Simulation summary

At the r2SCAN+rVV10 level, rhombohedral IrAl3 in R-3m shows a DOS within ~0.2 eV of EF of 0.371 states/eV per atom.
According to r²SCAN, the (101) surface of CuO in P42/mmc (5.1 Å film) has a DOS within ~0.2 eV of EF of 0.649 states/eV per atom.
At the r²SCAN level, monoclinic ordered W0.5Mo0.5Si2(100) surface in C2/m (15.8 Å thick layer) shows a DOS within ~0.2 eV of EF of 0.215 states/eV per atom.
At the PBE level, HfZrN2 in P4/mmm shows a DOS within ~0.2 eV of EF of 0.311 states/eV per atom and a mean Fermi velocity ⟨vF⟩ of 10.17 10⁵ m/s.
At the PBEsol level, the (11-20) surface of MnSiSb2 in P3m1 (8.1 Å film) shows a DOS within ~0.2 eV of EF of 0.645 states/eV per atom, a spin polarization near EF of -5.42 % and a largest local spin magnetic moment μ_spin of 3.206 μB.
At the r²SCAN level, orthorhombic Cu3Al in Pmmn shows a DOS within ~0.2 eV of EF of 0.310 states/eV per atom.
At the PBE level, delta′-Ti2N(110) surface (5.9 Å thick layer) shows a DOS within ~0.2 eV of EF of 1.033 states/eV per atom.
At the PBE level, a film, in (101) orientation, of BaFe2As2 (about 8 Å thick, with bismuth in place of the outermost arsenic) (remark: doubtful: the cells may be in different spin or electronic states, so their differences needn't come from the stated change) shows a DOS within ~0.2 eV of EF of 0.628 states/eV per atom, a spin polarization near EF of -26.91 % and a largest local spin magnetic moment μ_spin of 2.557 μB.
According to PBE, the (11-20) surface of CoCu in R-3m (6.1 Å film) has a DOS within ~0.2 eV of EF of 0.908 states/eV per atom, a spin polarization near EF of -66.61 % and a largest local spin magnetic moment μ_spin of 1.790 μB.
According to PBEsol, trigonal GaVGe2(11-20) surface in P3m1 (4.1 Å thick layer) has a DOS within ~0.2 eV of EF of 0.568 states/eV per atom.
At the PBE+D3(BJ) level, a two-dimensional crystal of monoclinic ZrSnSSe3 in Cm (layer count 2) shows a DOS within ~0.2 eV of EF of 0.192 states/eV per atom.
At the PBE level, the (100) surface of TiTaO4 in I-4m2 (3.9 Å film) shows a DOS within ~0.2 eV of EF of 0.470 states/eV per atom, a spin polarization near EF of 51.76 % and a largest local spin magnetic moment μ_spin of 0.296 μB.